Simulation summary

| Compound | Space group | System | experiment | Method | Remark | Result |
|---|---|---|---|---|---|---|
| gas-phase reaction Hf(NEt2)4 → Hf(NHEt)(NEt2)3 + C2H4 | - | - | - | ωB97M(2)//PBE0-D3(BJ) | not checked against measurements | reaction enthalpy ΔH_r at T = 298 K 75.7 kJ/mol |
| Ga dangling bond (backed by three N) with added H near the interface of SiO2 on the polar faces of GaN | - | interface 1 (SiO₂ on Ga-polar GaN(0001)), 0.7 Å into the GaN | - | HSE | one site in one model; a lower structure may be missing; the passivant doesn't stay bonded at the defect; the defect moves or rebonds away from this site; its depth differs with its charge; not checked against measurements | binding energy (positive if bound) relative to interstitial H 4.8 Å into the GaN (Fermi level at the VBM of GaN) 0.59 eV; binding energy (positive if bound) relative to interstitial H 4.8 Å into the GaN (Fermi level at mid-gap of GaN) 0.59 eV |
| the reaction Al(EtCp)Cl* → AlCl* + (EtCp)* on Al/Ir-terminated IrAl(110) | - | - | - | harmonic transition-state theory on r2SCAN+rVV10//rev-vdW-DF2 | the same calculation in rev-vdW-DF2 missed its lab check on barriers | log10 of the forward rate constant in s⁻¹ at 200 °C 9.2; log10 of the forward rate constant in s⁻¹ at 300 °C 9.9; log10 of the forward rate constant in s⁻¹ at 400 °C 10.4; log10 of the reverse rate constant in s⁻¹ at 300 °C, per site at unit coverages 10.9 |
| Zr-substituted wurtzite Al₀.₇₅Sc₀.₂₅N (cation-site fraction 6.25%) with compensating cation vacancies (cation-site fraction 2.08%) | - | single-domain, fully relaxed Al₃₂Sc₁₂Zr₃N₄₈ supercell, one special quasi-random structure | - | r²SCAN | not checked against measurements | e33 2.65 C/m2; e31 -0.64 C/m2; e15 -0.20 C/m2; e31,eff of a substrate-clamped thin film -2.13 C/m2 |
| bare Ru(0001) | - | reaction [C6H17N2Si]* + HfCpCl3 → Cl* + [C6H17N2Si]Hf(C5H5)Cl2* (HfCpCl3 = trichloro(cyclopentadienyl)hafnium) at a full inhibitor layer of bis(dimethylamino)dimethylsilane (bound by SiMe2(NMe2)2 → SiC6H17N2* + ½ H2; 1.9 per nm²), 1.57 nm² cell | - | optB88-vdW//r2SCAN+rVV10 | not checked against measurements; from a constrained structure, not a true saddle | ΔE_TS (vs. separated reactants) 0.56 eV; transition-state energy relative to the adsorbed state 1.30 eV |
| bare Cu(111) | - | intact adsorbed SiMe3(OMe), coverage 1.14 per nm² | - | r2SCAN on r2SCAN+rVV10 geometries | - | Φ (with adsorbate) 3.74 eV |
| polar tetragonal (P4mm) PbZr₀.₅Ti₀.₅O₃(001) slab between the (001) faces of two short-circuited platinum electrodes | - | 17 cation planes thick, ending in (Zr,Ti)O2, ordered alloy, fcc Pt strained to fit the film, abrupt single-domain model | - | spin-polarized r2SCAN+rVV10 on geometries relaxed without spin | the same calculation in HSE06 missed its lab check | φ_Bn at the interface where P points from the electrode into the film 1.48 eV; electron Schottky barrier height with polarization pointing toward the interface 1.06 eV; hole barrier height for polarization directed away from the interface 1.33 eV; p-type Schottky barrier with polarisation pointing towards the interface 1.74 eV |
| gaseous LaOCl | - | name: chlorooxolanthanum | - | B2GP-PLYP-D3(BJ)//ωB97X-D3(BJ) | not checked against measurements | vertical IE 9.31 eV; adiabatic IP 9.02 eV; electron affinity (vertical) 0.97 eV; adiabatic electron affinity 1.00 eV; vertical electron detachment energy of the anion 1.08 eV |
| the gas-phase dissociative ionization e⁻ + AlMe2(OMe) → AlMe(OMe) + CH3⁺ + 2 e⁻ | - | - | - | ωB97M-V//ωB97X-D3(BJ) | not checked against measurements | thermodynamic energy threshold E_thr at 0 K 13.35 eV |
| zinc-blende GaP | - | Co substituting for Ga (Co_Ga) | GaP (F-43m): defect level above the valence band 2.02 eV (for Co, double acceptor (2-/-), substitutional on cation site), defect level below the conduction band 0.33 eV (for Co, second acceptor, substitutional) | HSE | may be too deep; less sure for a partly filled d or f shell; a charge may not be stable; this method missed its lab check | (2-/1-) thermodynamic transition level above the valence band edge 2.22 eV; (2-/1-) thermodynamic transition level below the conduction band edge 0.04 eV |
| HCHO adsorbed on Si-terminated TaSi2(10-12) | - | - | - | RPBE//rev-vdW-DF2 | the same calculation in rev-vdW-DF2 missed its lab check; the surface itself rearranges | adsorption energy, with more negative values meaning stronger binding -1.14 eV; formation energy referenced to gas-phase CH₄, H₂O and H₂ 1.23 eV |
| ZnEt2 adsorbed on Ge(100)-(2×1), with one Cl on each dimer atom | - | undissociated, 0.78 molecules/nm² | - | r2SCAN+rVV10 | not checked against measurements; at best metastable, as a reacted form is lower in r2SCAN+rVV10 | E_ad (negative values indicate attraction to the surface) -0.44 eV |
| Ni₃Si (nickel silicide) | Pm3̄m | H at a vacancy trap on the Si sublattice, H adjacent to 3 Ni | - | r2SCAN+rVV10 on rescaled r2SCAN geometries | not checked against measurements | binding energy E_b between the vacancy and the H interstitial (zero-point vibrations omitted, positive if binding is favourable) 0.37 eV; energy released when the vacancy captures an interstitial H atom (positive if exothermic, with r²SCAN zero-point correction) 0.37 eV |
| CHBrI₂⁺(g) dissociating from its rearranged geometry to CBrI₂⁺(g) and H(g) | - | - | - | ωB97M-V//ωB97X-D3(BJ) | not checked against measurements | ΔE of dissociation at 0 K 2.37 eV |
| reaction Mo(PhEt)2* → Mo(cyclo[C(CHCH3)CHCHCHCHCH])(PhEt)* + H* on Mo(110) precovered with 0.6 PhEt per nm² | - | 1.75 nm² cell, PhEt: ethylbenzene | - | harmonic transition-state theory on r2SCAN+rVV10//rev-vdW-DF2 | the same calculation in rev-vdW-DF2 missed its lab check on clean surfaces' barriers; may be too fast, as any rise to the separated fragments isn't counted | log10 of the forward rate constant in s⁻¹ at 200 °C 12.4; log10 of the forward rate constant in s⁻¹ at 300 °C 12.6; log10 of the forward rate constant in s⁻¹ at 400 °C 12.7 |
| CCCCC(a) → CCCC(a) + C(a) on the rhodium (211) surface | - | - | - | harmonic transition-state theory on r2SCAN+rVV10//rev-vdW-DF2 | the same calculation in rev-vdW-DF2 missed its lab check on barriers; the slab's lower magnetic state isn't used | log10 of the forward rate constant in s⁻¹ at 200 °C 0.8; log10 of the forward rate constant in s⁻¹ at 300 °C 3.0; log10 of the forward rate constant in s⁻¹ at 400 °C 4.6; log10 of the reverse rate constant in s⁻¹ at 300 °C, per site at unit coverages -7.3 |
| CH₃N(CH)CH₂CH₂N(CH₃)CH₃(ads) → CH₃N(CH)CH₂CH₂N(CH₂)CH₃(ads) + H(ads) on CoAl(110) with mixed Al/Co termination | - | - | - | RPBE//rev-vdW-DF2 | - | activation barrier relative to the adsorbed reactant 1.34 eV |
| isolated neutral H–P atom pair | - | lowest electronic state found, classical scattering, repulsive part of the potential, vs. center-of-mass energy | - | scalar-relativistic MP2 | not checked against measurements | diffusion cross-section Q⁽¹⁾ at E = 100 eV 0.731 Å²; diffusion cross-section Q⁽¹⁾ at E = 300 eV 0.268 Å²; diffusion cross-section Q⁽¹⁾ at E = 1000 eV 0.0736 Å²; diffusion cross-section Q⁽¹⁾ at E = 3000 eV 0.0186 Å² |
| ZrCl₄ on θ-TaN(0001) capped by one full layer of NH standing in for the next N layer | - | undissociated, 1.12 molecules/nm² | - | vdW-DF2 | an idealized termination | minimum Zr-N distance between adsorbate Zr and surface N 2.41 Å |
| amorphous SiO₂ surface with an OH density of 4.1 nm⁻² | - | reaction O-H* + HfCp(NMe2)3 → O-Hf(C5H5)(NMe2)2* + HNMe2 (HfCp(NMe2)3 = (cyclopentadienyl)tris(dimethylamido)hafnium) at a full inhibitor layer of butyltrihydroxysilane (bound by Si(nBu)(OH)3 + H* → SiC4H11O2* + H2O; 2.8 per nm²), less one molecule per cell,, 1.45 nm² supercell, gas pressure 10 Pa | - | transition-state theory on r2SCAN+rVV10 | not checked against measurements; one patch of a glass that a learned potential made; the slab has a lower form; with estimated vibrations | log10 of the attempt frequency for reaction from the adsorbed state in s⁻¹ at 250 °C 9.8; common logarithm of the forward reaction rate coefficient (per second, from the adsorbed state) at 250 °C 12.3 |
| unpassivated silicon (100) in the p(2×2) tilted-dimer structure | - | Si atom (in Cl3Si; bonded to 3 Cl, and to Si of the surface) of reacted SiCl4 (split into Cl3Si (on Si) and Cl (on Si)), surface coverage 0.85 nm⁻² | - | HSE06 ΔSCF on r2SCAN+rVV10 geometries | not checked against measurements; other products may be lower | Si 2p3/2 core-level shift with respect to Si bound to 4 Cl atoms in gaseous SiCl₄ -2.83 eV |
| the gas-phase dissociation Hdmap → (CH3)2NCH2C(CH3)OH + H | - | parent molecule: 1-dimethylamino-2-propanol | - | r2SCAN-D4//ωB97X-D3(BJ) | not checked against measurements | ΔE_diss(0 K) 3.62 eV |
| cleavage of the Si–N bond of the silicon nitride cluster model Si(NH₂)F₂-NH₂ by H₃PO₄ in aqueous solution | - | 3 extra explicit H2O, [etchant] = 1 M, associative pathway | - | ωB97M-V/SMD//B3LYP-D4 | this method missed its lab check; ωB97M-V's Si-N barriers are far below those from measured etch rates | gas-phase electronic component of the free-energy barrier at 25 °C 90.9 kJ/mol; continuum solvation contribution to the Gibbs energy of activation at 25 °C -22.7 kJ/mol; contribution of the zero-point energy change to the free energy of activation at 25 °C -9.4 kJ/mol; thermal enthalpy contribution to the Gibbs free energy of activation at 25 °C 3.0 kJ/mol; ΔG‡ − ΔH‡ at 25 °C (entropic term, −TΔS‡) -7.2 kJ/mol |
| gas-phase dissociative ionization e⁻ + SiH2(SMe) → SiH2 + SMe⁺ + 2 e⁻ | - | - | - | PBE0-D3(BJ)//ωB97X-D3(BJ) | not checked against measurements | thermodynamic energy threshold E_thr at 0 K 12.03 eV |
| ZnInGaO₄ (zinc indium gallium oxide) | R3m | Mg substituting for Zn (Mg_Zn), ordered structural model, uncharged defect, orientation-averaged | - | PBEsol (partly with r2SCAN force constants) + T-matrix and Boltzmann transport | the same calculation in r2SCAN missed its lab check; the real, disordered material conducts heat much less well | defect concentration at which κ_latt(300 K) is 10% below its defect-free value 2.2e+20 cm^-3 |
| 4H-SiC (P63mc) doped with boron to 1.0×10²¹ cm⁻³ (2.08% of the carbon sites) | - | neutral dopants periodically arranged on quasi-cubic sites (4 Si neighbors, symmetry 3m), undoped lattice constants from r2SCAN, SOC omitted | - | r²SCAN | not checked against measurements; another form is close in energy, and other methods may prefer it; the mass is rough, as the band is strongly mixed | doped-to-undoped band velocity ratio at the Fermi surface, corrected for supercell band folding 0.76 |
| single Mo adatom on suspended graphene containing a divacancy with its 4 edge atoms alternately replaced by N and O | - | - | - | rev-vdW-DF2 on r2SCAN+rVV10 geometries | the same calculation in r2SCAN+rVV10 missed its lab check | transition-state energy for penetration relative to the free atom -2.78 eV; energy change from an adatom on the pristine sheet to the transition state for crossing the sheet -2.42 eV |
| isolated neutral Ca–Pb atom pair | - | most stable electronic state found, plus sign indicates excess positive charge on the Pb side | - | scalar-relativistic r2SCAN | - | electric dipole moment at an internuclear distance of 2.2 Å -4.62 D; electric dipole moment at an internuclear distance of 2.4 Å -2.39 D; electric dipole moment at an internuclear distance of 2.6 Å -2.92 D |
| gas-phase dissociative electron attachment e⁻ + InCl3(OMe2) → InCl3⁻ + Me2O | - | - | - | B2GP-PLYP-D3(BJ)//ωB97X-D3(BJ) | not checked against measurements | thermodynamic energy threshold E_thr at 0 K -1.34 eV |
| intermetallic Y₃Cu₄Sn₄ | Immm | relaxed using the r2SCAN functional, a the shortest axis and c the longest | - | LAK | - | ρ₀λ product along a (constant mean free path approximation) 24.7 ×10⁻¹⁶ Ω m²; resistivity–mean free path product for transport along b, constant-λ approximation 35.4 ×10⁻¹⁶ Ω m²; resistivity–mean free path product for transport along c, constant-λ approximation 50.5 ×10⁻¹⁶ Ω m²; resistivity scaling figure of merit ρλ (constant-λ approximation, from orientation-averaged σ) 33.9 ×10⁻¹⁶ Ω m² |
| aqueous-phase oxidation of Si(SiH₃)₂F-SiH₃ (a model cluster for silicon) by HO₂⁻ at the Si-Si bond | - | microsolvated by 3 additional H2O, c(etchant) = 1 mol/L, oxidation in multiple steps | - | ωB97M-V/C-PCM//B3LYP-D4 | this method missed its lab check; rough, as its top isn't a saddle | Gibbs free energy barrier at 25 °C (largest rise from the reactants or any preceding minimum, including off-path minima) 38.0 kJ/mol; log10 of the Eyring rate constant per bond (s⁻¹) at 25 °C and 1 M etchant 6.1 |
| Ga vacancy with added 2 H near the interface of amorphous SiO₂ on amorphous InGaZnO₄ | - | distance from interface 1 into the amorphous InGaZnO₄: 2.6 Å | - | HSE | one site in one model | net spin polarization N↑ − N↓ in charge state +4 1 μ_B; max. Hirshfeld spin per atom (O, q = +4) 0.41 μ_B |